DFT results

BaFScTe2 [P4/mmm] was studied in PET-MAD-S 1.6 (machine-learned potential), where its elastic constant C44 equals 26.42 GPa, its Voigt-Reuss-Hill Poisson ratio ν_VRH equals 0.239, its longitudinal wave velocity of the polycrystalline aggregate equals 4.301 km/s, its transverse sound velocity v_t of the polycrystalline aggregate equals 2.518 km/s and its θ_D from elastic constants equals 271.8 K.